LuNiP (F-43m), neutral Cu in an interstitial position (Cu(i)), 24-atom supercell, referenced to the pure elements; GGA-PBEsol; defect formation enthalpy ΔHf 1.82 eV
Pb5S4Se (C2/m), neutral Pb vacancy (VPb) (site 1 of 3), 30-atom supercell, referenced to the pure elements; GGA-PBE (remark: doubtful: it includes the strain energy of another functional's geometry); defect formation enthalpy ΔHf 1.84 eV
Ba2O9SrTi3 (P4mm), neutral O vacancy (VO) (site 4 of 6), 30-atom supercell, referenced to the pure elements; GGA-PBEsol; defect formation enthalpy ΔHf 5.19 eV
rutile (titanium dioxide), neutral Ti vacancy (VTi), 24-atom supercell, O-rich conditions; revPBE (remark: doubtful: it includes the strain energy of another functional's geometry); defect formation enthalpy ΔHf 5.37 eV